PBE+D3(BJ) run on TlGaTeS (space group R3m), sheet, 2 layers finished: nearest-neighbor distance averaged over all atoms = 2.604 Å, vertical distance between the top and bottom atoms = 13.50 Å, mean interlayer distance = 8.229 Å
r²SCAN+D3(BJ) run on In6Se5S (space group Cm), freestanding sheet, 1 layer finished: IP = 6.31 eV
DFT (PBE) run on (101) Tl2Au surface (space group I4/mcm), 6.7 Å film finished: D(E) averaged from about 0.2 eV below to about 0.2 eV above E_F = 0.460 states/eV per atom
r²SCAN+rVV10 run on GeSb2S2Te2 (space group R3m), freestanding sheet, 1 layer finished: theoretical minimum direct band gap = 0.307 eV
DFT (PBEsol) run on Ag3Cu2Mg3 (space group C222) finished: D(E) averaged from about 0.4 eV below to about 0.4 eV above E_F = 0.281 states/eV per atom, alloy formation enthalpy from the C222 parent compounds Mg3Cu5 and Mg3Ag5 = 23.26 meV per atom
r²SCAN+SOC run on Pt3TiSi4 (space group Pm), germanium replacing silicon (Ge_Si) (site 2 of 4), 1 in 16 (remark: doubtful: it includes the strain energy of another functional's geometry) finished: energy of substitution = 0.29 eV
PBE+U run on ZnNi3TiSiO8 (space group R3m) finished: magnetic moment = 0.43 μB/atom
r2SCAN meta-GGA run on PtNiSi2 (space group P4mm), Pb substituting for Pt, 12.5% Pb finished: D(E) averaged from about 0.4 eV below to about 0.4 eV above E_F = 0.374 states/eV per atom
optB88-vdW run on alpha-SnO (space group P4/nmm), under -0.75% of biaxial strain in the (001) plane finished: D(E) averaged from about 0.4 eV below to about 0.4 eV above E_F = 0.038 states/eV per atom
revPBE run on Al3AuLa (space group I4mm), platinum replacing gold (Pt_Au), 1 in 5 (remark: doubtful: it includes the strain energy of another functional's geometry) finished: energy of substitution = -1.02 eV
DFT (PBEsol) run on Al3Ga2In3P7N (space group Cm) finished: volume = 20.6 Å3/atom
PET-OMAD-S (machine-learned potential) run on SnCs4Te3S (space group R3m) finished: aggregate shear-wave velocity V_S = 1.099 km s⁻¹, elastic Debye temperature θ_D = 102.2 K
DFT (PBEsol) run on PbFCl (space group Pmmn), neutral F interstitial, under -2% of biaxial strain in the (100) plane, 24-atom cell finished: net spin magnetisation per cell = 1 μB, maximum spin magnetic moment on a single atom = 0.316 μB
HSE06@PBE run on β-Ge3N4 (space group P63/m), (0001) surface, 6.2 Å film finished: theoretical VBM–CBM gap = 2.40 eV
DFT (PBE) run on (0001) C40 tantalum disilicide surface (space group P6422), 8.8 Å film finished: surface energy σ = 2.33 J/m²
revTPSS run on (001) rock-salt lithium chloride surface (space group Fm-3m), 12.7 Å film (remark: doubtful: it includes the strain energy of another functional's geometry) finished: surface energy σ = 0.14 J/m²
rev-vdW-DF2 run on Bi3Na (space group P63/mmc), neutral sodium vacancy (V_Na), 24-atom cell finished: D(E) averaged from about 0.4 eV below to about 0.4 eV above E_F = 0.398 states/eV per atom
PBE0@PBE run on MgZnO2 (space group R3m) finished: theoretical VBM–CBM gap = 4.19 eV; vs observed: Mg0.5Zn0.5O (alloy): band gap = 4.5 eV (film, metastable solid solution)
r2SCAN meta-GGA run on Zr3HfCN3 (space group Pmmm), tungsten replacing hafnium (W_Hf), 1 in 4 finished: D(E) averaged from about 0.4 eV below to about 0.4 eV above E_F = 0.267 states/eV per atom
PET-OMat-S (machine-learned potential) run on TiZr2HfN4 (space group P4/mmm) finished: volume = 11.5 Å3/atom
r2SCAN meta-GGA run on (11-20) NiCoSi4 surface (space group R-3m), 3.8 Å film finished: theoretical VBM–CBM gap = 0.00 eV
HSE06@PBE run on (001) ST12 germanium surface, 5.3 Å film, hydrogen-capped finished: IP = 5.60 eV
BLYP run on NaYS2 (sodium yttrium sulfide) (space group R-3m), (11-20) facet, 6.0 Å film (remark: doubtful: it includes the strain energy of another functional's geometry) finished: surface energy σ = 0.84 J/m²
r²SCAN+rVV10 run on Ta2O5 (tantala) (space group Pmmn), nitrogen replacing oxygen (N_O) (site 2 of 3), 10% N finished: net spin magnetisation per cell = 1 μB, maximum spin magnetic moment on a single atom = 0.662 μB